monoclinic Y₅InN₆ (#10)
functional: GGA-PBEsol
mean distance from the Y site to its 6 nearest neighbours: 2.410 Å

monoclinic LuYSi₂O₇ (#15)
functional: r2SCAN meta-GGA
mean distance from the Y site to its 6 nearest neighbours: 2.260 Å

monoclinic Sc₂GaY₃N₆ (#8)
functional: GGA-PBEsol
mean distance from the Y site to its 6 nearest neighbours: 2.389 Å

monoclinic ScYSi₂O₇ (#5)
functional: GGA-PBEsol
mean distance from the Y site to its 6 nearest neighbours: 2.266 Å